Computed values

With PET-OMAD-S (machine-learned potential), we obtain for the alpha-zirconium monosilicide(100) surface in Pnma (3.5 Å film) a surface energy σ of 2.4 J m-2.
Calculations on V_P⁰ in rhombohedral In₄NPAs₂ in R3m (32-atom cell, from the pure elements) with DFT-r2SCAN yield a defect formation enthalpy ΔHf of 2.2 eV.
With DFT-PBEsol, we obtain for the (001) surface of Fe2Co3 in C2/m (4.0 Å film) a net magnetization of 2.2 μ_B/atom.
Calculations on monoclinic NbWS₄ in Cm with optB88-vdW yield a volume of 19 A^3/atom.
Calculations on a (001)-oriented film of WMo (about 9 Å thick ({110} on the underlying cubic axes)) with DFT-r2SCAN yield an electron work function of 4.7 eV.
With PET-OMat-S (machine-learned potential), we obtain for the (001) surface of MgTe in Fm-3m (11.9 Å film) a surface energy σ of 0.2 J m-2.
With DFT (LDA), we obtain for In_Li (next to 4 Ag and 4 Li) in rhombohedral Li₄Ag₂PbBi in R3m (1 in 16) (remark: doubtful: it includes the strain energy of another functional's geometry) an energy of substitution of 1.0 eV.
With DFT-r2SCAN, we obtain for V_O⁰ (next to 3 Si) in monoclinic TiSiO₄ (titanium orthosilicate) in C2/m (36-atom cell) a mean outward relaxation of the nearest neighbours around the defect of 0.226 angstrom and a maximum displacement of a host atom from its unrelaxed position of 1.123 angstrom.
With PW91, we obtain for the (110) surface of L10 MnGa in P4/mmm (9.4 Å film) an average DOS within approximately ±0.2 eV of the Fermi level of 0.652 states/eV per atom, a near-EF spin polarization of -2.07 % and a max. atomic spin moment ms of 2.667 μB.
With DFT-PBEsol, we obtain for the (010) surface plane of monoclinic LaYO₃ (lanthanum yttrium oxide) in C2/m (7.6 Å film) a VBM depth below vacuum of 4.2 eV.
Calculations on a two-dimensional structure of rhombohedral CdCl₂ (cadmium chloride) in R3̄m (1 layer) with DFT (LDA) yield an E_f of -1.3 eV atom⁻¹.
Calculations on the hexagonal rhenium diboride(101̄0) surface (10.0 Å film) with DFT-PBE (remark: doubtful: it includes the strain energy of another functional's geometry) yield a surface energy σ of 3.4 J m-2.
With HSEsol, we obtain for a two-dimensional structure of tetradymite-type Sb₂SeTe₂ in R3̄m (2 layers) an electron affinity (EA) of 4.5 eV.
With DFT-r2SCAN, we obtain for the trigonal SrMn₂P₂(112̄0) surface in P3̄m1 (3.8 Å film) a theoretical bandgap energy of 0.0 eV.
Calculations on CoPd in R-3m with DFT-PBE (remark: doubtful: it includes the strain energy of another functional's geometry) yield an E_f of 0.1 eV atom⁻¹.
With DFT-PBEsol, we obtain for the orthorhombic SnGeO₄(010) surface in Cmmm (13.1 Å film) a VBM depth below vacuum of 7.5 eV.
Calculations on Sb_Sn in monoclinic TaSnS₃Se in Pm (1 in 4) with vdW-DF-C09 (remark: doubtful: it includes the strain energy of another functional's geometry) yield an energy of substitution of 0.4 eV.
With SevenNet-0 (machine-learned potential), we obtain for NiW in P4/mmm an E_f of 0.0 eV atom⁻¹.
With PW91, we obtain for As_Ga⁰ (site 1 of 5) in trigonal Ga₅AlP₄As₂ in P3m1 (36-atom cell, from the pure elements) (remark: doubtful: it includes the strain energy of another functional's geometry) a defect formation enthalpy ΔHf of 1.7 eV.
Calculations on W3Pd2GeSi3 in Fmm2 with PET-MAD-S 1.6 (machine-learned potential) (remark: doubtful: it relaxed to a cell whose proportions differ from the given one's by over 8%) yield a G_Hill of 47.37 GPa, an aggregate Young's modulus Y (VRH) of 132.0 GPa, a maximum zone-centre phonon frequency ω_max of the modelled cell of 320.9 cm^-1 and a ΔE_mix vs. I4mm WGeSi and I4mm WPdSi of 127.5 meV atom⁻¹.
Calculations on monoclinic Al₃NPSb in Cm with PET-OMAD-S (machine-learned potential) yield a volume of 18 A^3/atom.
With DFT-r2SCAN, we obtain for cubic Na₃AgI₄ in P4̄3m (remark: doubtful: it includes the strain energy of another functional's geometry) a ΔE_mix vs. F4̄3m AgI and F4̄3m NaI of 6.594 meV atom⁻¹.
Calculations on Oᵢ⁰ in rhombohedral Hf₂Mo₂C₃ in R3m (28-atom cell) with DFT-PBE yield a maximum displacement of a host atom from its unrelaxed position of 0.187 angstrom.
Calculations on V_In⁰ (site 4 of 4) in triclinic In₄Ga₂P₃As₃ in P1 (24-atom cell, from the pure elements) with DFT-r2SCAN (remark: doubtful: it includes the strain energy of another functional's geometry) yield a defect formation enthalpy ΔHf of 4.2 eV.